DFT results

Formula  Symmetry  Case  Functional  Result
Sc3Co2Ge3  Cmcm  +1% equibiaxial strain in (001)  DFT (r2SCAN)  first-shell Ge bond distance (max.) 2.444 angstrom; strain perpendicular to the (001) plane -0.771 %
SnGeSe2  Pmn21  +1.6% biaxial strain in the (010) plane  rev-vdW-DF2  first-shell Ge bond distance (max.) 2.652 angstrom; strain perpendicular to the (010) plane -0.750 %
NbSi3C2Ge2  Amm2  at a pressure of 5 GPa  DFT (PBEsol)  first-shell Ge bond distance (max.) 2.532 angstrom; relative volume variation -3.671 %
Li8SiGeO8  Amm2  under uniaxial strain of -0.5% in the [010] direction  DFT (PBE)  first-shell Ge bond distance (max.) 1.792 angstrom; average transverse strain 0.118 %
ordered CoGe0.4Si0.6  C2/m  +0.75% equibiaxial strain in (001)  DFT (PBEsol)  first-shell Ge bond distance (max.) 2.717 angstrom; strain perpendicular to the (001) plane -0.915 %
V2GeO  Cmmm  at 4 GPa  DFT (PBEsol)  first-shell Ge bond distance (max.) 2.596 angstrom; relative volume variation -2.729 %
GeSi2N4  Pm  +3% biaxial strain in the (001) plane  DFT (PBEsol)  first-shell Ge bond distance (max.) 1.857 angstrom; strain perpendicular to the (001) plane -2.386 %
Ge3Si3N8  Imm2  -  DFT (LDA)  first-shell Ge bond distance (max.) 1.983 angstrom
PtNiGeSi  Pmn2_1  under uniaxial strain of +0.8% in the [001] direction  DFT (PBEsol)  first-shell Ge bond distance (max.) 2.818 angstrom; average transverse strain -0.265 %
Sn3SiGe4  Cm  -0.75% uniaxial strain along [010]  DFT (PBEsol)  first-shell Ge bond distance (max.) 2.649 angstrom; average transverse strain 0.209 %
ordered Sn0.3Ge0.3Si0.4  Imm2  -  DFT (PBE)  first-shell Ge bond distance (max.) 2.641 angstrom
ordered Ge0.25Si0.75O2  Pmmm  at a pressure of 15 GPa  DFT (PBEsol)  first-shell Ge bond distance (max.) 1.847 angstrom; relative volume variation -4.750 %